monoclinic Li4Cd2SnGeO8 [Pm, No. 6], interstitial hydrogen atom (H(i)) | the study of a defect in DD-RSH-CAM (with r²SCAN's lattice and size correction) | donor level below the CBM (DD-RSH-CAM): 0.28 eV | defect acceptor level above the VBM (DD-RSH-CAM): 5.18 eV | deepest defect level from the nearest band edge (DD-RSH-CAM): 0.28 eV | DD-RSH-CAM formation energy of H_i⁺ at the VBM referenced to H2 gas: -3.49 eV
orthorhombic KY2CuTeSe3 [Cmcm, No. 63] | r²SCAN+rVV10 | density: 5.02 g/cm3 | signed distance to the hull of all other phases (positive above): 5 meV atom⁻¹ | cohesive energy per atom: 4.72 eV atom⁻¹